Simulation summary

formula  space group  system  method  remark  result
36H-SiC  -  +6.75% shear deformation between [0001] and [11-20]  Vashishta (force field)  -  strain energy per atom 17.55 meV atom⁻¹; shearing stress (τ) 7.889 GPa
SnCdAg2TeS2Se  #8  uniaxial strain ε = -1.2% along [010]  r²SCAN  -  strain energy per atom 0.586 meV atom⁻¹; uniaxial stress σ (positive in tension) -0.531 GPa
Na2Se5  #12  +0.75% shear deformation between [001] and [010]  MACE-MPA-0 (machine-learned potential)  -  strain energy per atom 0.030 meV atom⁻¹; shearing stress (τ) 0.045 GPa
Ga5Al3Se5S3  P3m1  +0.75% uniaxial strain along [1-100]  SevenNet-l3i5+D3(BJ) (machine-learned potential)  -  strain energy per atom 0.308 meV atom⁻¹; uniaxial stress σ (positive in tension) 0.558 GPa
Rh5Ir5Mn2  #47  +1.5% shear deformation between [010] and [100]  MACE-MPA-0 (machine-learned potential)  -  strain energy per atom 1.885 meV atom⁻¹; shearing stress (τ) 2.857 GPa
perovskite BiSrO3  -  +1.5% shear deformation between [100] and [010]  PET-OMat-S (machine-learned potential)  -  strain energy per atom 0.659 meV atom⁻¹; shearing stress (τ) 0.885 GPa
Sn3Ge3Se5Te  #99  (001) in-plane biaxial strain of -1.6%  SOGGA11  -  strain energy per atom 9.047 meV atom⁻¹; average in-plane stress (tensile positive) -3.632 GPa
Ta2Ru  C2/m  -1.2% uniaxial strain along [100]  PET-OMat-S (machine-learned potential)  -  strain energy per atom 1.497 meV atom⁻¹; uniaxial stress σ (positive in tension) -2.381 GPa
Ta2Se3  P21/m  -0.75% biaxial strain in the (100) plane  PET-OMAD-S (machine-learned potential)  -  strain energy per atom 1.097 meV atom⁻¹; average in-plane stress (tensile positive) -1.244 GPa
TiTeSe2  #6  uniaxial strain ε = +1.2% along [100]  rev-vdW-DF2  -  strain energy per atom 0.867 meV atom⁻¹; uniaxial stress σ (positive in tension) 1.183 GPa
Zn6MgSe5Te2  #160  biaxially strained by +1.6% in the (0001) plane, cell otherwise fixed  PET-OMAD-S (machine-learned potential)  -  strain energy per atom 4.816 meV atom⁻¹; average in-plane stress (tensile positive) 1.907 GPa
zinc-blende MgSe  -  (001) in-plane biaxial strain of -3%  PET-OMat-S (machine-learned potential)  -  strain energy per atom 7.151 meV atom⁻¹; average in-plane stress (tensile positive) -1.484 GPa
hexagonal diamond Si  #194  +1.5% shear deformation between [11-20] and [0001]  Stillinger-Weber (force field)  -  strain energy per atom 0.616 meV atom⁻¹; shearing stress (τ) 0.657 GPa
Sn4PdNiOs2Ta4  #82  biaxially strained by +3% in the (001) plane, cell otherwise fixed  r²SCAN  -  strain energy per atom 40.02 meV atom⁻¹; average in-plane stress (tensile positive) 10.22 GPa
MoAsP  #29  biaxially strained by +2% in the (001) plane, cell otherwise fixed  PET-MAD-S 1.6 (machine-learned potential)  -  strain energy per atom 14.32 meV atom⁻¹; average in-plane stress (tensile positive) 6.854 GPa
Ni2MgTe3  #182  biaxially strained by +1.6% in the (0001) plane, cell otherwise fixed  PET-OMat-S (machine-learned potential)  -  strain energy per atom 5.579 meV atom⁻¹; average in-plane stress (tensile positive) 2.542 GPa
Ga2Zn3Se6  #146  (10-10) in-plane biaxial strain of -2%  r²SCAN  -  strain energy per atom 6.224 meV atom⁻¹; average in-plane stress (tensile positive) -1.998 GPa
ordered Hf0.25Ti0.75Se2  #12  biaxially strained by +1.5% in the (001) plane, cell otherwise fixed  PET-MAD-S 1.6 (machine-learned potential)  -  strain energy per atom 3.419 meV atom⁻¹; average in-plane stress (tensile positive) 1.617 GPa
ordered GaP0.2As0.8  #44  biaxially strained by +3% in the (001) plane, cell otherwise fixed  LDA  -  strain energy per atom 20.36 meV atom⁻¹; average in-plane stress (tensile positive) 4.660 GPa
Al6Ag2NiMo  #38  uniaxial strain ε = -2% along [100]  EAM (force field)  doubtful: it relaxed to a cell whose proportions differ from the given one's by over 8%  strain energy per atom 1.594 meV atom⁻¹; uniaxial stress σ (positive in tension) -1.420 GPa
HgCd5S3TeSe2  #8  (001) in-plane biaxial strain of -2.4%  SevenNet-0 (machine-learned potential)  -  strain energy per atom 5.598 meV atom⁻¹; average in-plane stress (tensile positive) -1.306 GPa
HgBa2As2  #36  biaxially strained by -2.4% in the (001) plane, cell otherwise fixed  PBEsol  doubtful: two programs disagree under PBEsol  strain energy per atom 12.37 meV atom⁻¹
Al2Er  #227  biaxially strained by +2.4% in the (001) plane, cell otherwise fixed  SevenNet-0 (machine-learned potential)  -  strain energy per atom 12.73 meV atom⁻¹; average in-plane stress (tensile positive) 4.036 GPa
CuPtBa2Sb2  #187  (0001) in-plane biaxial strain of +1.5%  MACE-MPA-0 (machine-learned potential)  -  strain energy per atom 5.403 meV atom⁻¹; average in-plane stress (tensile positive) 1.868 GPa